| crystal | symmetry | theory | remark | computed minimum direct band gap [eV] | computed energy gap including spin-orbit interaction [eV] |
|---|---|---|---|---|---|
| SmAgTe2 | Pnma | HSE06 | 4f levels left out | 0.89 | 0.82 |